First-principles data

HfO4Sn (P-4m2) | DFT-PBEsol | directionally averaged hole effective mass (harmonic mean) 1.707 m_e | largest normal-mode wavenumber at the simulation cell's Brillouin-zone center 731.4 cm-1
AlGaO3 (R3c) | DFT (LDA) | directionally averaged hole effective mass (harmonic mean) 1.452 m_e
GaIn3Se4 (Pm), 2D form, N = 2 layers | r²SCAN+D3(BJ) | directionally averaged hole effective mass (harmonic mean) 2.416 m_e
GeN2SSi (Cm) | DFT-PBE | directionally averaged hole effective mass (harmonic mean) 1.516 m_e
Ag2BiK4Sb (Amm2) | r²SCAN+rVV10 | directionally averaged hole effective mass (harmonic mean) 1.341 m_e
AsLi4P3Zn4 (P-43m) | RPBE | directionally averaged hole effective mass (harmonic mean) 0.195 m_e | ΔE_mix vs. F-43m LiZnP and F-43m LiZnAs 3.993 meV per atom
KSbSe2 (P2/c) | SCAN | directionally averaged hole effective mass (harmonic mean) 1.376 m_e
In4AlP3As2 (R3m) | DFT-PBEsol | directionally averaged hole effective mass (harmonic mean) 0.087 m_e